Simulation summary

* wurtzite GaN in P6_3mc, Ga-site Mg (Mg(Ga)), charge 0, spin 1/2, about C1 symmetry, nucleus: Ga with 4 N at 1.91 to 1.96 Å, 3.8 Å from the atom with the most spin, mean of 2 alike: DD-PBE0 on HSE06 geometries (remark: may not be the lowest state of this charge; the cell is far too small for this state; the isotropic part lacks core polarization) ⁶⁹Ga isotropic hyperfine coupling -21.7 MHz, b(⁶⁹Ga) (axial hf term, A∥ = a + 2b) 1.14 MHz